Calculated properties

Task: estimate the PBEsol+U result for Pt_V in kagome-staircase Ni3V2O8 (site fraction 1/4).
Answer: total spin magnetic moment of the cell 11 μB and largest single-site spin moment (m_max) 1.665 μB

Task: estimate the HSE06 result for the (10-10) surface of hexagonal ScTiIr (P-62m) (15.0 Å slab).
Answer: computed VBM–CBM gap 0.00 eV

Q: What does rVV10 give for Cd_Li in cubic LiMgN (F-43m) (site fraction 1/16) (remark: doubtful)?
A: The total spin magnetic moment of the cell is 0.185 μB and the largest single-site spin moment (m_max) is 0.011 μB.

Task: estimate the r2SCAN result for tetragonal Co2Ni3Si10 (I4/mmm).
Answer: a-axis lattice constant 3.771 Å and unit-cell edge length c 26.76 Å

Task: estimate the PET-OMat-S (machine-learned potential) result for Cd_Sn^{0} in monoclinic Cd2SnO4 (C2/m) (28-atom cell, chemical potentials of the pure elements).
Answer: formation energy E_f 4.64 eV

Task: estimate the r2SCAN result for In_Sn in rhombohedral SnGe11 (R3) (site fraction 1/4).
Answer: a-axis lattice constant 7.007 Å, unit-cell edge length c 20.10 Å, ⟨d⟩ from the doped site to its 4 NNs 2.584 Å and volume change per atom -0.116 %

Q: What does PBEsol give for Rb_Ba (7-fold site) in beta-K2SO4-type Ba2SiO4 (site fraction 1/8)?
A: The substitution energy E_sub is 4.84 eV.

Task: estimate the r2SCAN result for the (11-20) surface of SrIrCuZn (R3m) (4.3 Å film).
Answer: workfunction 3.72 eV

Q: What does HSE06 give for the (100) surface of MnZn2N3 (Cmc21) (4.7 Å film) (remark: not the ground state)?
A: The computed VBM–CBM gap is 1.32 eV.

Q: What does LAK give for monoclinic Li2CaI4 (C2/m)?
A: The hole effective mass m_h* harmonically averaged over directions is 0.883 mₑ.

Task: estimate the PET-OMat-S (machine-learned potential) result for Cu_i^{0} in monoclinic ordered TaWS0.5Se3.5 (Pm) (24-atom cell, chemical potentials of the pure elements) (remark: doubtful: it includes the strain energy of another functional's geometry).
Answer: formation energy E_f 0.35 eV

Task: estimate the r2SCAN+SOC result for Ge_Ta^{0} in monoclinic Ta4VGe3 (C2/c) (32-atom cell, chemical potentials of the pure elements) (remark: doubtful: it includes the strain energy of another functional's geometry).
Answer: formation energy E_f 2.15 eV

Q: What does HISS give for the (110) surface of orthorhombic WNi2 (Immm) (4.2 Å slab)?
A: The computed VBM–CBM gap is 0.00 eV.

Q: What does HISS give for the (11-20) surface of Nb2CN (P3m1) (6.2 Å film) (remark: doubtful: it includes the strain energy of another functional's geometry)?
A: The specific surface energy is 2.77 J m-2.

Q: What does HSE06 give for monoclinic Pt6Ni2Al (C2/m)?
A: The magnetic moment is 0.38 Bohr magnetons per atom.

Q: What does r2SCAN give for the (11-20) surface of hexagonal LaZnAsN (P6_3mc) (4.0 Å slab)?
A: The mean nearest-neighbour (NN) spacing is 2.082 Å, the slab thickness between the outermost nuclei is 2.450 Å and the separation of the closest pair of atoms is 1.885 Å.